First-principles data

r²SCAN+rVV10 predicts that rhombohedral PtSe (space group R3̄m, rhombohedral) has a formation energy per atom of -0.32 eV per atom.
mTASK predicts that orthorhombic boron oxyfluoride (space group Pca2₁, orthorhombic) has a calculated mTASK band gap of 13.14 eV.
PBEsol interface line-up with HSE06 oxide band edges predicts that TiC/HfO₂ (2.9 nm)/SiO₂ (0.4 nm) stack with 3 N in the O plane, 4 Ga in the contact plane and 3 B in the second plane has an effective work function of the gate electrode (Φ_m,eff) of 4.61 eV.
GGA-PBE predicts that tetragonal Ir₂AlB₂ (space group I4/mmm, tetragonal) has a V/N of 11.5 Å³ per atom.
HSE06+D3 gives monoclinic Nb₂TeSe₂O₁₂ (space group C2, monoclinic) a formation energy per atom of -1.54 eV per atom.
GGA-PBE predicts that ScCu2Al (space group Fm-3m) has a magnetization M of 0.00 μB/atom.
GGA-PBE predicts that cubic Ca₃Pb (space group Pm3̄m, cubic) has a volumetric mass density of 4.15 g/cm3, a signed distance to the hull of all other phases (positive above) of 36 meV per atom, a cohesive energy (E_coh) of 2.55 eV per atom and a density of states at the Fermi level of 0.28 per eV per atom.
r²SCAN+rVV10 predicts that the (21-30) surface of Ba3YTe2Se3 (space group P63/mcm) has a WF of 2.65 eV.